Compound & Symmetry & System & Theory & Remark & Result \\
\hline
ordered Sn$_{0.5}$Si$_{0.5}$O$_{2}$ & Pc & (010)-oriented surface, 10.7 Å slab & HSE06@PBE & - & calculated band gap E$_{g}$ 4.51 eV \\
CoNi3Al4 & Im-3m & - & optB88-vdW & - & density of states N(E) averaged over approximately E$_{F}$ ± 0.4 eV 0.532 states/eV per atom; DOS spin polarization near E$_{F}$ -8.13 %; largest local spin magnetic moment μ$_{spin}$ 0.403 μB \\
Cl$_{3}$Y & P6$_{3}$/m & - & GGA-PBE & doubtful: it relaxed to a cell whose proportions differ from the given one's by over 8% & highest Gamma-point phonon wavenumber of the calculated cell 264.6 cm-1 \\
AlAs$_{3}$Ga$_{2}$ & P3m1 & neutral Ga-on-As antisite (next to 1 Al and 3 Ga), 54-atom supercell & r²SCAN & doubtful & net spin magnetic moment per cell 0.500 μB; largest local spin magnetic moment μ$_{spin}$ 0.075 μB \\
MoS$_{8}$VW$_{2}$ & Pmm2 & neutral S-on-W antisite (site 1 of 2), 24-atom supercell, referenced to the pure elements & PBE+D3(BJ) & - & formation energy 5.70 eV \\
H$_{2}$O$_{6}$V$_{2}$Zr & - & neutral vanadium vacancy in a sheet, 33-atom supercell & HSE & - & calculated HOMO-LUMO gap 2.414 eV; net spin magnetic moment per cell 1 μB; largest local spin magnetic moment μ$_{spin}$ 0.528 μB \\
Ni$_{3}$Pd & Pmmm & (110)-oriented surface, 6.2 Å slab & GGA-PBEsol & - & total magnetic moment per atom 0.64 μB per atom \\
In2GaPAs2 & P3m1 & - & GGA-PBEsol & - & lowest optical phonon frequency at Γ (imaginary shown as negative) 45.36 cm-1 \\